First-principles data

We ran r2SCAN with HSE06 band edges on InAlAs2 (001) contacted by Zr2Ga (remark: this method failed its lab check) and found that its ΦBn is 0.55 eV and its ΦBp is 0.81 eV.
When the tetragonal TeO2 (110)/orthorhombic Ag3PSe4 (010) heterojunction is calculated with r2SCAN+rVV10 with HSE06 band edges, the VBO (film − the substrate) is -1.11 eV and the CBO (film − the substrate) is 1.69 eV.
When Sn in place of Si at the interface of NiSi2(001) on Si(001) (1.69×10¹⁴ per cm²) is calculated with HSE (remark: an idealized interface; the same calculation in r2SCAN failed its lab check), the barrier height for electrons (ΦB,n) is 0.30 eV and the ΦBp is 0.85 eV.
When a body-centered cubic W (111)/orthorhombic Sr3As4 (010) junction is calculated with r2SCAN+rVV10, the shortest distance across the interface is 2.53 Å and the interface dipole is 1.09 eV.